Computed values

compound & space group & case & experimental value & theory & remark & result \\
\hline
ordered Ga₀.₅Al₀.₅Sb (0 1 0) surface & Cm & 11.2 Å film & - & DFT (PBE) & - & average DOS within approximately ±0.2 eV of the Fermi level 0.301 states/eV per atom \\
Mg2GeSiO6 & R3 & neutral Ge vacancy, 40-atom cell & - & optB88-vdW & - & net spin magnetization integrated over the cell 4 μB; largest single-site spin moment (m_max) 0.466 μB \\
chalcopyrite AgGaS₂ (1 1 0) surface & I4̄2d & 8.2 Å film & - & DFT (PBE) & - & ionization potential (IP) 5.96 eV \\
3C-SiC (1 1 0) surface & - & 7.7 Å film, hydrogen-capped & - & PBEsol+D3(BJ) & - & ionization potential (IP) 5.10 eV \\
Zn₃TeO₆ & R3 & neutral Zn vacancy (site 3 of 3), 40-atom cell, from the pure elements & - & MACE-MPA-0 (machine-learned potential) & - & formation energy 4.28 eV \\
ordered Mg₀.₅Zn₀.₅O (0 1 0) surface & Cm & 8.2 Å film & - & PBE+D3 & doubtful: it includes the strain energy of another functional's geometry & E_surf 1.49 J m⁻² \\
Mg₅ZnO₆ (1 0 0) surface & C2/m & 19.0 Å film & - & PET-OMAD-S (machine-learned potential) & - & E_surf 0.93 J m⁻² \\
Rb₂SnF₆ (101̄0) surface & P3̄m1 & 5.4 Å film & - & DFT (PBE) & - & calculated band gap E_g 5.33 eV \\
CoTi & - & (110) thin film, about 12 Å thick & - & DFT (PBEsol) & - & a-axis lattice constant 2.937 Å; lattice constant b 4.153 Å; mean nearest-neighbour distance 2.472 Å; z_max − z_min of the atomic positions 10.43 Å \\
FeCu₄Al₅ & P4/mmm & - & - & DFT (PBEsol) & - & average DOS within approximately ±0.4 eV of the Fermi level 0.322 states/eV per atom \\
tetragonal spinel LiZnNbO₄ & - & Ta substituting for Nb, 1 in 4 & - & MACE-MPA-0+D3(BJ) (machine-learned potential) & - & substitution energy -1.11 eV \\
Ga₄Al₃BN₄As₄ & P3m1 & - & - & WC & doubtful: it includes the strain energy of another functional's geometry & formation enthalpy -0.31 eV per atom \\
ordered Na₀.₅Li₀.₅NbO₃ & R3 & neutral Nb on the Li site, 40-atom cell & - & DFT (PBE) & - & calculated largest energy gap near the Fermi level 2.320 eV; calculated HOMO-LUMO gap 0.000 eV \\
CdP2 & Pna21 & - & CdP2 (phase not stated): band gap 2.02 eV & SCAN & doubtful: the k-points may have missed a band edge, or a crossing of bands & calculated largest energy gap near the Fermi level 1.790 eV; calculated HOMO-LUMO gap 1.790 eV \\
ordered ZnSn₀.₅Si₀.₅O₃ & R3 & Ag substituting for Zn (3-fold site), 1 in 8 & - & r2SCAN meta-GGA & - & net spin magnetization integrated over the cell 1 μB; largest single-site spin moment (m_max) 0.410 μB \\
TiSiO₄ (1 1 0) surface & I4₁md & 6.6 Å film & - & RPBE & - & ionization potential (IP) 7.57 eV \\
ordered WS₁.₂₅Se₀.₇₅ & P1 & neutral W vacancy (site 1 of 4), 24-atom cell & - & PBE+D3(BJ) & - & mean outward NN displacement Δr around the defect -0.011 Å; largest displacement magnitude among host-lattice atoms 0.403 Å \\
Sr2OS & R-3m & (11-20) surface, 5.9 Å film & - & DFT (PBE) & - & EA 2.36 eV \\
ZrTaSnSe₆ & - & ultrathin sheet & - & DFT (PBE) & - & calculated band gap E_g 0.00 eV \\
SiO₂ & P1 & neutral Li interstitial, 24-atom cell, Si-rich & - & DFT (PBE) & doubtful: it includes the strain energy of another functional's geometry & formation energy 1.19 eV \\
Ru₂PtNi (1 1 0) surface & Pmmm & 8.7 Å film & - & optB86b-vdW & doubtful: it includes the strain energy of another functional's geometry & E_surf 2.39 J m⁻² \\
ScGaO₃ (0 0 1) surface & Pnma & 10.0 Å film & - & DFT-LDA & doubtful: it includes the strain energy of another functional's geometry & E_surf 1.84 J m⁻² \\
NbWMo & - & (010) film, about 9 Å thick (on the ordered crystal's own axes) & - & DFT (PBE) & - & a-axis lattice constant 3.209 Å; lattice constant b 13.61 Å; mean nearest-neighbour distance 2.724 Å; z_max − z_min of the atomic positions 6.867 Å \\
ordered InSe₀.₅S₀.₅ & R3m & - & - & r2SCAN+D4 & - & calculated largest energy gap near the Fermi level 0.935 eV; calculated HOMO-LUMO gap 0.935 eV \\
alpha-Bi (0001) surface & - & 15.5 Å film & - & PBE+D3(BJ) & doubtful & average DOS within approximately ±0.2 eV of the Fermi level 0.136 states/eV per atom \\
RhPtO₄ & Cmmm & neutral O vacancy (next to 2 Pt and 1 Rh), 24-atom cell & - & DFT (PBE) & - & average DOS within approximately ±0.4 eV of the Fermi level 0.629 states/eV per atom \\
ordered GaTe₀.₂₅Se₀.₇₅ & P3m1 & - & - & PET-OMat-S+D3(BJ) (machine-learned potential) & - & elastic modulus C44 8.62 GPa \\
TiTaNbMo₃ & Cmm2 & - & - & DFT-LDA & - & atomic volume 15.7 Å^3/atom \\
ordered Sc₀.₄In₀.₂Al₀.₄N (1 0 0) surface & C2/m & 8.8 Å film & - & SevenNet-l3i5 (machine-learned potential) & - & E_surf 2.09 J m⁻² \\
1T-HfS₂ & - & ultrathin sheet, 2 layers & - & PET-OMAD-S+D3(BJ) (machine-learned potential) & - & cleavage energy E_cl 0.69 J m⁻² \\
β-Ge₃N₄ & - & O substituting for N (site 1 of 2), 3.12% O & - & RPBE & - & calculated largest energy gap near the Fermi level 1.876 eV; calculated HOMO-LUMO gap 0.000 eV \\
CoCuAl & P3m1 & - & - & MACE-MPA-0 (machine-learned potential) & - & formation enthalpy -0.04 eV per atom \\